Simulation summary

* MnRhGe in P-62m: DFT-LDA (remark: doubtful: it includes the strain energy of another functional's geometry) formation energy -0.19 eV atom⁻¹